Computed values

Q: What does B3LYP-D4/C-PCM give for the second transition state in the aqueous cleavage of the In-P bond of In(OH)2(H2O)-PH2 (a cluster model of InP) by acetic acid (3 further explicit waters, etchant at 1 mol/L, a path on which the metal first binds the new group; at this point: In-O forms)?
A: The In–P distance to the leaving group is 2.517 angstrom, the magnitude of the imaginary vibrational frequency is 59 1/cm, the r(In–O, forming) is 2.753 angstrom and the ∠(incoming group···central atom–leaving group) is 162 degrees.